Task: estimate the transition-state theory on ωB97M-V//r2SCAN+rVV10 result for Hf(NO3)4 adsorbed on a full inhibitor layer of acetic acid (bound by AcOH + OH* → C2H3O2* + H2O; 3.4 per nm²), less one molecule per cell, on amorphous SiO₂ surface bearing 4.1 OH groups per nm² (A = 1.45 nm² per cell) (remark: not checked against measurements; one patch of a glass that a learned potential made; the slab has a lower form; with estimated vibrations).
Answer: Arrhenius activation energy of molecular desorption (250 °C) 1.47 eV, log10 of the rate constant of molecular desorption in s⁻¹ (150 °C) 2.3, log10 of the rate constant of molecular desorption in s⁻¹ (250 °C) 5.7 and log10 of the rate constant of molecular desorption in s⁻¹ (350 °C) 7.9